Computed values

[r2SCAN] monoclinic HfO2 (P21/c), F–Ca defect pair (FO–CaHf), -1 charge state, on the oxygen site with 3 hafnium neighbors between 2.04 and 2.14 Å (remark: such values missed their lab check): initial-state O 1s BE shift vs. pristine bulk (one atom, 2.2 Å from defect center) = -0.47 eV, initial-state O 1s BE shift vs. pristine bulk (one atom, 2.3 Å from defect center) = -0.77 eV, initial-state O 1s BE shift vs. pristine bulk (one atom, 2.4 Å from defect center) = -0.68 eV, initial-state O 1s BE shift vs. pristine bulk (one atom, 2.7 Å from defect center) = -0.69 eV, initial-state O 1s BE shift vs. pristine bulk (one atom, 2.9 Å from defect center) = -0.64 eV, initial-state O 1s BE shift vs. pristine bulk (one atom, 3.1 Å from defect center) = -0.09 eV